Task: estimate the DFT-r2SCAN result for Cl substituting for C in rock-salt TiC (Fm-3m) (1 in 27).
Answer: a 4.355 Å, mean distance between the dopant and its 6 nearest neighbours 2.364 Å and volume change per atom 1.871 %

Q: What does DFT-r2SCAN give for Ni$_6$Pt$_5$Co (Immm, No. 71)?
A: The a is 3.761 Å, the unit-cell parameter b is 7.204 Å, the cell parameter along the c axis is 11.30 Å, the ρ is 15.04 g/cc, the mean distance to the closest neighbouring atom is 2.565 Å and the shortest interatomic contact is 2.527 Å.

Task: estimate the DFT-r2SCAN result for GaPdY$_2$ (P2$_1$/m, No. 11).
Answer: a 5.921 Å, unit-cell parameter b 4.490 Å and cell parameter along the c axis 7.474 Å

Task: estimate the DFT-r2SCAN result for a mercury atom occupying an indium lattice site in InCu$_3$ (P6$_3$/mmc, No. 194) (substitution level 1/6).
Answer: a 5.453 Å, cell parameter along the c axis 4.312 Å, mean distance between the dopant and its 12 nearest neighbours 2.738 Å and volume change per atom 0.129 %

Q: What does DFT-PBEsol give for a (100) film of LaPtAuSi2 (about 11 Å thick (on the ordered crystal's own axes))?
A: The a is 4.312 Å, the unit-cell parameter b is 9.936 Å, the mean distance to the closest neighbouring atom is 2.594 Å and the thickness between the outermost atoms is 8.787 Å.

Q: What does DFT-r2SCAN give for Ta3W (P4/mmm)?
A: The a is 4.616 Å and the cell parameter along the c axis is 3.265 Å.

Q: What does DFT-r2SCAN give for InPdPtZr (F$\bar{4}$3m, No. 216)?
A: The a is 6.592 Å.

Q: What does DFT-r2SCAN give for Co$_3$MoTi$_4$ (P4/mmm, No. 123)?
A: The a is 3.035 Å and the cell parameter along the c axis is 11.81 Å.